At the optB88-vdW//rev-vdW-DF2 level, the reaction CHCCHCHC* → CCHCHC* + CH* on Mo/Si-terminated tetragonal MoSi2(110) (remark: not checked against measurements) shows a reaction energy for separately adsorbed reactants and products of -0.67 eV.
According to RPBE//rev-vdW-DF2, Ni23B6 (Fm-3m) (remark: not checked against measurements) has a Δ$_{f}$H at T = 298 K within the harmonic approximation of -0.188 eV atom⁻¹.
At the DFT (r2SCAN) level, tetragonal (P42/nmc) HfO2 with Pb on 6.25% of the cation sites and compensating vacancies on 3.12% of the O sites (stress-free, one quasi-random Hf30Pb2O62 cell) (remark: not checked against measurements; the tetragonal cell is distorted, and is tetragonal only on average) shows a smallest of the three pseudocubic lattice parameters of 5.111 angstrom, a median of the three pseudocubic lattice parameters of 5.123 angstrom and a longest pseudocubic axis of 5.179 angstrom.
At the r2SCAN+rVV10 on rescaled rev-vdW-DF2 geometries level, the Sc-terminated ScSi(010) slab with Cl substituted at one Sc site 2.6 Å below the surface (axes c < a < b, Cl relaxes off the site) (remark: the same calculation in rev-vdW-DF2 missed its lab check on pure metals; run without spin, though it may be magnetic; a whole plane shifted sideways, so it may depend on the slab's size) shows an incorporation energy of Cl in place of Sc (Cl supplied by gaseous HCl minus ½ H$_{2}$, displaced atom going to crystalline Sc) of 3.84 eV.